At the r2SCAN meta-GGA level, the (101) surface plane of Ta$_{6}$Mo in No. 139 (d$_{slab}$ = 9.6 Å) shows a work function of 3.70 eV.